Simulation summary

| Formula | Space group | Case | Functional | Result |
|---|---|---|---|---|
| Hf6O11F2 | #2 | - | r²SCAN | volume 11.6 Å³/atom |
| Zr15Hf4ScLiO39 | #1 | - | r²SCAN | volume 11.8 Å³/atom |
| BiTeO3I | #62 | - | r²SCAN+D4 | bulk modulus K 27 GPa |
| Ca2Zr3O8 | R-3m | - | HSE | theoretical direct gap Eg^dir 5.58 eV |
| KGe30MoTe8Se24 | Cm | - | r²SCAN+rVV10 | bulk modulus K 36 GPa |
| AlRh | #221 | non-spin-polarized | r²SCAN | crystallographic density Dx 7.97 g/cm3; atomization energy per atom 5.63 eV/atom; N(EF) 0.273 per eV per atom |
| Ru4Sc4Sr | #129 | - | r²SCAN, for its lowest face | E_surf 0.29 J m⁻²; work function 2.49 eV |
| B2 LuIr | Pm-3m | (110) surface | r²SCAN | work function Φ 4.05 eV |
| Sc4MgN4 | #87 | - | r²SCAN | bulk modulus K 155 GPa |
| CuInTe2 | I-42d | (110) surface | the study of adsorption in HSE06+D4 (starting from r²SCAN's structures) | ΔE_ads(CO) at the HSE06-D4 level -0.60 eV |
| MoNbInO7 | #11 | - | DD-r²SCANH with spin-orbit coupling | theoretical energy gap 3.80 eV |
| Nb2Mo2MnBeAlSi | P4/mbm | - | r²SCAN | crystallographic density Dx 7.15 g/cm3; energy above the convex hull of competing phases 143 meV per atom; atomization energy per atom 5.22 eV/atom; N(EF) 0.32 per eV per atom |
| MgGaGeN3 | P3m1 | - | HSE | theoretical energy gap 2.82 eV |
| VO | #63 | - | r²SCAN+U | bulk modulus K 184 GPa |
| Cr2TiO8 | C2/m | - | an optimally tuned hybrid | theoretical energy gap 2.85 eV |
| FeTiB6 | #31 | - | r²SCAN | volume 7.7 Å³/atom |